Relaxed structures from a DFT study of Ta on Al's site in InAl3P4 (P-43m)

They can include metastable forms and reference structures, such as a clean host or a free molecule. Learned potentials proposed many of the starting structures, and made any amorphous part.

A periodic cell (Al17In6P24Ta, charge -3, net moment 3 μB), relaxed in DD-RSH-CAM:
48
Lattice="-5.5794 -5.5794 5.5794 -5.5794 5.5794 5.5794 -5.5794 0 -11.1589" pbc="T T T"
P -7.044 -1.442 -9.688
P -9.701 -1.484 -7.021
P -7.154 1.446 -6.98
Al -8.319 -2.795 -5.59
In -5.589 0.027 -5.614
Al -8.423 2.788 -5.568
In -11.139 -5.538 -5.535
In -11.174 -0.052 -5.544
P -9.592 -4.11 -4.157
P -7.012 -1.462 -4.119
P -9.722 1.435 -4.107
Ta -11.18 -2.832 -2.784
Al -8.367 -0.022 -2.79
Al -2.793 0.006 -2.794
Al -11.163 2.771 -2.793
P -7.026 -4.12 -1.452
P -12.594 1.436 -1.471
P -7.039 1.48 -1.475
P -9.701 4.13 -1.472
P -9.611 -1.489 -1.437
P -4.119 -1.447 -1.445
Al -8.336 -2.786 0.026
In -11.13 -0.061 -0.042
In -5.603 0.017 -0.005
Al -8.38 2.802 -0.01
P -12.622 -1.476 1.436
P -9.719 1.467 1.443
P -7.035 4.137 1.443
P -9.697 -4.123 1.452
P -7.024 -1.438 1.498
P -4.141 1.459 1.453
Al -11.161 -2.78 2.768
Al -5.586 -2.791 2.813
Al -13.926 0 2.774
Al -8.371 0.045 2.788
Al -2.819 0.004 2.805
Al -11.149 2.792 2.798
Al -5.594 2.788 2.786
P -7.047 -4.132 4.129
P -9.714 -1.443 4.083
P -7.022 1.462 4.136
P -4.152 4.124 4.121
Al -8.402 -2.798 5.555
In -11.136 0.021 5.575
Al -8.356 2.793 5.592
P -7.132 -1.47 7
P -9.703 1.48 7.054
Al -8.371 -0.01 8.369
